[PBEsol] Sc4AlN5 (Immm, no. 71): energy of formation = -1.9 eV/atom
[PBE+U] LiEuSn (P63mc): energy of formation = -0.5 eV/atom
[BLYP] BaAl2SnO6 (P4/mmm, no. 123) (remark: doubtful: it includes the strain energy of another functional's geometry): energy of formation = -2.4 eV/atom
[PBE+U] Gd3Zn6Ga2 (I4mm, no. 107): energy of formation = -0.3 eV/atom
[PBE] Ti2PtNiSi4 (Pm, no. 6) (remark: doubtful: it includes the strain energy of another functional's geometry): energy of formation = -0.5 eV/atom
[LDA] Hg4S2SeTe (P3m1, no. 156): energy of formation = -0.2 eV/atom
[MACE-MPA-0 (machine-learned potential)] Hf2ZrCN2 (I4/mmm): energy of formation = -1.6 eV/atom
[PBEsol] MnVBi2Br2 (Pm, no. 6) (remark: not the ground state): energy of formation = -0.2 eV/atom